{"formula": "beta-Mn3Al9Si", "case": "Cr at the Mn position (Cr_Mn), 1 in 6", "xc": "PBEsol+DMFT", "highest long-lived on-site d-electron moment in the paramagnetic (PM) phase [μB]": 0.966, "max. d-shell μ_inst [μB]": 2.097}
{"formula": "CoCu3", "sg": "P-6m2, no. 187", "case": "(11-20) surface plane, 3.7 Å film", "xc": "PBEsol+DMFT", "highest long-lived on-site d-electron moment in the paramagnetic (PM) phase [μB]": 1.512, "max. d-shell μ_inst [μB]": 1.819, "quasiparticle mass enhancement": 4.571}
{"formula": "Mn2TiS4", "sg": "C2/m", "case": "(010) surface, 8.2 Å film", "xc": "PBEsol+DMFT", "highest long-lived on-site d-electron moment in the paramagnetic (PM) phase [μB]": 3.852, "max. d-shell μ_inst [μB]": 3.982}
{"formula": "MnAuAg", "sg": "I4mm, no. 107", "case": "(100) surface plane, 8.3 Å film", "xc": "PBEsol+DMFT", "highest long-lived on-site d-electron moment in the paramagnetic (PM) phase [μB]": 3.964, "max. d-shell μ_inst [μB]": 4.013}
{"formula": "MnCo2Al", "sg": "P4/mmm, no. 123", "xc": "PBEsol+DMFT", "highest long-lived on-site d-electron moment in the paramagnetic (PM) phase [μB]": 3.180, "max. d-shell μ_inst [μB]": 3.415}
{"formula": "SrCuNiP2", "sg": "I-4m2", "case": "(100) surface, 6.0 Å film", "xc": "PBEsol+DMFT", "highest long-lived on-site d-electron moment in the paramagnetic (PM) phase [μB]": 0.110, "max. d-shell μ_inst [μB]": 0.976, "quasiparticle mass enhancement": 1.167}
{"formula": "AgCrTiS4", "sg": "I2_12_12_1, no. 24", "xc": "PBEsol+DMFT", "highest long-lived on-site d-electron moment in the paramagnetic (PM) phase [μB]": 3.132, "max. d-shell μ_inst [μB]": 3.348}
{"formula": "YMnSiN", "sg": "P4/nmm, no. 129", "case": "(100) surface plane, 5.4 Å film", "xc": "PBEsol+DMFT", "highest long-lived on-site d-electron moment in the paramagnetic (PM) phase [μB]": 2.889, "max. d-shell μ_inst [μB]": 3.172}
{"formula": "MnB4", "sg": "Pnnm, no. 58", "case": "(010) surface plane, 13.3 Å film", "xc": "PBEsol+DMFT", "highest long-lived on-site d-electron moment in the paramagnetic (PM) phase [μB]": 0.473, "max. d-shell μ_inst [μB]": 1.944, "quasiparticle mass enhancement": 1.621}
{"formula": "MnTa2F12", "sg": "P-1, no. 2", "case": "2D form, 1 layer", "xc": "PBEsol+DMFT", "highest long-lived on-site d-electron moment in the paramagnetic (PM) phase [μB]": 4.908, "max. d-shell μ_inst [μB]": 4.918}
{"formula": "Pd5HgSe", "sg": "P4/mmm", "case": "Te substituting for Se, 1 in 4", "xc": "PBEsol+DMFT", "highest long-lived on-site d-electron moment in the paramagnetic (PM) phase [μB]": 0.022, "max. d-shell μ_inst [μB]": 0.675}
{"formula": "NiTeO4", "sg": "P2_1/c, no. 14", "case": "N at the O position (N_O) (next to 2 Ni and 1 Te), 1 in 24", "xc": "PBEsol+DMFT", "highest long-lived on-site d-electron moment in the paramagnetic (PM) phase [μB]": 1.855, "max. d-shell μ_inst [μB]": 1.899}
{"formula": "LaNi2SbN", "sg": "Cmcm, no. 63", "case": "(100) surface plane, 3.8 Å film", "xc": "PBEsol+DMFT", "highest long-lived on-site d-electron moment in the paramagnetic (PM) phase [μB]": 0.125, "max. d-shell μ_inst [μB]": 1.046, "quasiparticle mass enhancement": 1.410}
{"formula": "Ba3FeSn2O9", "sg": "P-3m1, no. 164", "xc": "PBEsol+DMFT", "highest long-lived on-site d-electron moment in the paramagnetic (PM) phase [μB]": 3.907, "max. d-shell μ_inst [μB]": 4.049}
{"formula": "Ga8N3P3Sb2", "sg": "Cm", "case": "Fe substituting for Ga (site 3 of 8), 12.5% Fe", "xc": "PBEsol+DMFT", "highest long-lived on-site d-electron moment in the paramagnetic (PM) phase [μB]": 3.057, "max. d-shell μ_inst [μB]": 3.170}
{"formula": "LaRuIrB2", "sg": "I-4m2", "case": "(100) surface, 3.9 Å film", "xc": "PBEsol+DMFT", "highest long-lived on-site d-electron moment in the paramagnetic (PM) phase [μB]": 0.066, "max. d-shell μ_inst [μB]": 1.484, "quasiparticle mass enhancement": 1.046}